Calculated properties

Al(N(CH3)2)2(acac) adsorbed on Al/Cu-terminated η2-CuAl(001) (axes b < c < a), acac: acetylacetonate by detailed balance with unit sticking on r2SCAN+rVV10//rev-vdW-DF2 (remark: the same calculation in rev-vdW-DF2 missed its lab check on binding energies) => log10(k_des/s⁻¹) at 200 °C -13.7, log10(k_des/s⁻¹) at 300 °C -7.5, log10(k_des/s⁻¹) at 400 °C -3.2
Ni(PF3)4 adsorbed on Al/Ni-terminated NiAl(110) by detailed balance with unit sticking on rev-vdW-DF2 (remark: this method missed its lab check on binding energies) => log10(k_des/s⁻¹) at 200 °C 12.9, log10(k_des/s⁻¹) at 300 °C 13.5, log10(k_des/s⁻¹) at 400 °C 13.9
Al(CH3CH(CH2)CH3)2(Me-amd) adsorbed on Al-terminated θ-CuAl2(001), Me-amd: N,N'-dimethylacetamidinate by detailed balance with unit sticking on rev-vdW-DF2 (remark: this method missed its lab check on binding energies) => log10(k_des/s⁻¹) at 200 °C 1.7
cyclo[CH2CH2CH2CHCH] adsorbate on Al-terminated D023-ZrAl3(110) by detailed balance with unit sticking on optB88-vdW//rev-vdW-DF2 (remark: the same calculation in rev-vdW-DF2 missed its lab check on binding energies) => log10(k_des/s⁻¹) at 200 °C 6.7, log10(k_des/s⁻¹) at 300 °C 8.5, log10(k_des/s⁻¹) at 400 °C 9.8
CO2 adsorbed on Rh(100) by detailed balance with unit sticking on optB88-vdW//rev-vdW-DF2 (remark: the same calculation in rev-vdW-DF2 missed its lab check on binding energies) => log10(k_des/s⁻¹) at 200 °C 12.2, log10(k_des/s⁻¹) at 300 °C 12.9, log10(k_des/s⁻¹) at 400 °C 13.3
AlH2Cp adsorbed on Al-terminated Ni2Al3(10-11) by detailed balance with unit sticking on r2SCAN+rVV10//rev-vdW-DF2 (remark: the same calculation in rev-vdW-DF2 missed its lab check on binding energies; an adsorbate's ring lies on the surface, and has nearly left its metal) => log10(k_des/s⁻¹) at 200 °C -8.3, log10(k_des/s⁻¹) at 300 °C -3.4, log10(k_des/s⁻¹) at 400 °C 0.1
adsorbed SiHCl3 on ZrSi2(021) (axes c < a < b) with Si termination by detailed balance with unit sticking on r2SCAN+rVV10//rev-vdW-DF2 (remark: the same calculation in rev-vdW-DF2 missed its lab check on binding energies) => log10(k_des/s⁻¹) at 200 °C 12.3, log10(k_des/s⁻¹) at 300 °C 12.8, log10(k_des/s⁻¹) at 400 °C 13.2
adsorbed cyclo[CH(SiCl3)CHCHCHCH] on tetragonal MoSi2(110) with Mo/Si termination by detailed balance with unit sticking on r2SCAN+rVV10//rev-vdW-DF2 (remark: the same calculation in rev-vdW-DF2 missed its lab check on binding energies; some starts fell apart, so it may be short-lived) => log10(k_des/s⁻¹) at 200 °C -0.7, log10(k_des/s⁻¹) at 300 °C 2.8, log10(k_des/s⁻¹) at 400 °C 5.3